Simulation summary

* surface reaction CH2N_ads → CH2_ads + N_ads on single-crystal Mo(110): r²SCAN+rVV10//rev-vdW-DF2 (remark: the same calculation in rev-vdW-DF2 missed its lab check) activation barrier relative to the adsorbed reactant 0.96 eV
* elementary step *AlH2(N(CH3)3) → *AlH2 + *N(CH3)3 on the (0001) surface of ruthenium: rev-vdW-DF2 (remark: this method missed its lab check) activation barrier relative to the adsorbed reactant 1.34 eV